Relaxed structures from a DFT study of the aqueous cleavage of the Si-Si bond of SiH(OSiH3)(SiH3)-SiH3 (a cluster model of silicon's native oxide) by HF2⁻ with NH4⁺; 3 further explicit waters, its parts already together

They can include metastable forms and fragments. Learned potentials proposed many of the starting structures.

The reactants' complex (2 F, 21 H, 1 N, 4 O and 4 Si atoms, singlet), relaxed in B3LYP-D4 in a continuum of water:
32
pbc="F F F"
Si -1.447 -2.448 -0.528
O -0.959 -1.543 0.777
Si -1.688 -0.785 2.078
Si -0.031 -0.035 3.567
Si -3.03 1.003 1.342
F -1.05 0.607 -1.822
F 0.7 0.185 -3.276
N 0.917 1.748 -0.128
O 2.237 2.277 -2.606
O 1.816 -0.837 0.555
O 2.44 -1.423 -2.062
H -2.703 -1.9 -1.089
H -1.686 -3.841 -0.075
H -0.36 -2.427 -1.526
H -2.552 -1.781 2.774
H 0.914 -1.127 3.922
H 0.735 1.094 2.979
H -0.707 0.442 4.802
H -3.796 1.532 2.503
H -2.186 2.097 0.796
H -3.99 0.569 0.294
H -0.272 0.396 -2.497
H 1.516 2.098 -0.905
H 1.322 0.855 0.24
H -0.011 1.528 -0.527
H 0.833 2.445 0.617
H 1.732 1.506 -2.963
H 3.168 2.014 -2.655
H 0.916 -1.206 0.647
H 2.092 -1.087 -0.361
H 3.321 -1.112 -2.319
H 1.809 -0.842 -2.554

The products' complex (2 F, 21 H, 1 N, 4 O and 4 Si atoms, singlet), relaxed in B3LYP-D4 in a continuum of water:
32
pbc="F F F"
Si -1.13 -2.73 0.931
O -0.79 -1.35 0.083
Si -0.861 -1.018 -1.577
Si 1.091 -1.482 -2.81
Si -3.236 0.717 1.424
F -0.323 0.639 -1.26
F -1.443 -2.647 -1.919
N 0.903 0.411 1.545
O 1.575 2.563 -1.086
O 0.302 3.203 1.284
O 3.348 0.661 0.03
H -0.311 -3.876 0.472
H -0.782 -2.434 2.342
H -2.568 -3.079 0.854
H -2.13 -0.468 -2.114
H 0.821 -1.458 -4.278
H 1.611 -2.846 -2.503
H 2.209 -0.526 -2.567
H -2.462 -0.055 2.426
H -2.365 1.743 0.805
H -3.762 -0.196 0.383
H -0.64 3.309 1.079
H 0.58 1.402 1.576
H 1.833 0.392 1.084
H 0.978 0.037 2.496
H 0.237 -0.165 0.992
H 0.892 1.886 -1.279
H 2.316 2.029 -0.73
H 0.746 3.125 0.404
H 4.205 0.837 0.451
H -4.373 1.39 2.103
H 3.528 -0.017 -0.64

An intermediate (2 F, 21 H, 1 N, 4 O and 4 Si atoms, singlet), relaxed in B3LYP-D4 in a continuum of water:
32
pbc="F F F"
Si 2.565 -2.705 1.403
O 1.786 -1.749 0.315
Si 1.166 -0.133 0.256
Si -0.883 -0.332 1.375
Si 2.762 1.212 1.314
F 0.313 1.978 0.033
F -3.197 3.204 -0.744
N -1.84 -1.028 -2.467
O -1.209 1.663 -2.109
O -1.503 3.488 0.952
O 0.018 -2.945 -1.495
H 2.296 -2.24 2.789
H 2.072 -4.095 1.245
H 4.029 -2.679 1.165
H 1.091 0.005 -1.214
H -1.056 -1.696 1.955
H -2.037 -0.092 0.467
H -0.983 0.641 2.496
H 3.36 2.193 0.369
H 3.886 0.405 1.876
H 2.159 1.964 2.446
H -2.507 3.328 0.004
H -1.122 -1.685 -2.082
H -2.739 -1.212 -2.008
H -1.572 -0.02 -2.307
H -1.946 -1.196 -3.473
H -0.59 1.777 -1.343
H -2.008 2.149 -1.83
H -0.746 2.884 0.663
H -1.793 3.162 1.818
H -0.466 -3.63 -1.01
H 0.694 -2.618 -0.859

An intermediate (2 F, 21 H, 1 N, 4 O and 4 Si atoms, singlet), relaxed in B3LYP-D4 in a continuum of water:
32
pbc="F F F"
Si -0.254 1.224 2.397
O 0.461 1.239 0.894
Si 0.19 1.713 -0.662
Si -1.159 3.623 -0.892
Si -3.01 -0.057 -0.064
F 1.692 2.122 -1.177
F 0.056 -2.567 -2.311
N 2.432 -1.455 -1.943
O 2.449 -0.8 0.839
O -1.17 -2.692 -0.291
O 0.601 -2.66 1.675
H 0.85 1.18 3.383
H -1.058 2.453 2.579
H -1.104 0.023 2.535
H -0.153 0.547 -1.498
H -1.804 3.978 0.395
H -0.326 4.773 -1.341
H -2.196 3.358 -1.92
H -3.888 0.444 -1.204
H -2.174 1.221 0.074
H -3.967 0.247 1.082
H -0.593 -2.624 -1.25
H 1.487 -1.904 -2.114
H 2.526 -1.214 -0.933
H 2.515 -0.6 -2.503
H 3.18 -2.101 -2.214
H 3.275 -0.638 1.32
H 1.928 0.024 0.918
H -1.79 -1.853 -0.208
H -0.517 -2.654 0.476
H 1.306 -2.006 1.451
H 0.213 -2.342 2.505

An intermediate (2 F, 21 H, 1 N, 4 O and 4 Si atoms, singlet), relaxed in B3LYP-D4 in a continuum of water:
32
pbc="F F F"
Si 3.16 -0.172 -2.322
O 1.594 0.336 -2.318
Si 0.028 0.113 -1.897
Si -0.521 -2.161 -1.696
Si -3.609 -0.29 -0.102
F -0.796 0.715 -3.177
F 1.527 -0.844 0.407
N 2.026 1.849 1.056
O -0.42 2.693 2.052
O 0.169 -1.561 2.218
O -1.689 0.302 2.474
H 3.229 -1.648 -2.22
H 3.887 0.446 -1.188
H 3.773 0.268 -3.597
H -0.317 1.011 -0.779
H -1.117 -2.456 -0.371
H 0.71 -2.981 -1.858
H -1.478 -2.557 -2.761
H -4.793 0.533 -0.609
H -2.823 -0.304 -1.411
H -4.25 -1.666 -0.272
H 0.916 -1.18 1.208
H 2.758 1.986 1.761
H 1.936 0.838 0.839
H 2.285 2.358 0.204
H 1.104 2.209 1.42
H -0.928 1.858 2.214
H -0.941 3.179 1.394
H -0.281 -2.389 1.983
H -0.562 -0.881 2.349
H -2.355 0.144 1.709
H -2.218 0.251 3.287
